Compound  Space group  System  Functional  Remark  Formation enthalpy [eV]
ordered CdS0.625Te0.375  Cm  neutral vacancy on the S sublattice (VS) (site 4 of 5), 32-atom supercell, referenced to the pure elements  PET-MAD-S 1.6 (machine-learned potential)  -  2.9
Al4Ga4Se7S  P3m1  neutral vacancy on the Al sublattice (VAl) (site 2 of 4), 48-atom supercell, referenced to the pure elements  SevenNet-l3i5+D3(BJ) (machine-learned potential)  -  2.2
AsNbO4  Pc  neutral As-on-Nb antisite, 24-atom cell, from the pure elements  LDA  doubtful: it includes the strain energy of another functional's geometry  6.4
GaCuSrSi2  I-4m2  neutral vacancy on the Ga sublattice (VGa), 25-atom supercell, referenced to the pure elements  r²SCAN  -  0.6
Al3Cu2Ag2  R3m  neutral vacancy on the Al sublattice (VAl) (next to 6 Al and 6 Cu), 28-atom supercell, referenced to the pure elements  r²SCAN+SOC  doubtful: it includes the strain energy of another functional's geometry  1.6
Sc4AsBi3  Cmmm  neutral vacancy on the Bi sublattice (VBi) (site 1 of 2), 32-atom supercell, referenced to the pure elements  HSE06  doubtful: it includes the strain energy of another functional's geometry  2.7
CuIrCa2N  P4/mmm  neutral B interstitial (B_i), 30-atom supercell, referenced to the pure elements  GGA-PBEsol  -  0.5
YCoGe  P4/nmm  neutral Y vacancy, 24-atom cell, from the pure elements  SevenNet-l3i5 (machine-learned potential)  -  2.7